First-principles data

Calculations on Pd7AgCuSn3 (Imm2) with HSE06 hybrid DFT yield a D(E) averaged from about 0.4 eV below to about 0.4 eV above EF of 0.293 states/eV per atom.
With DFT (PBEsol), we obtain for Pd2PtV3 (P4/mmm) (remark: doubtful) a single-crystal elastic constant C33 of 378.2 GPa.
With vdW-DF3-opt2, we obtain for CoTe5 (Cmmm) (remark: doubtful) a D(E) averaged from about 0.2 eV below to about 0.2 eV above EF of 0.401 states/eV per atom.
With PET-MAD-S 1.6 (machine-learned potential), we obtain for F6NbSr (Fm-3m) a frequency of the lowest Γ-point optical mode (negative values denote imaginary frequencies) of -43.40 cm-1.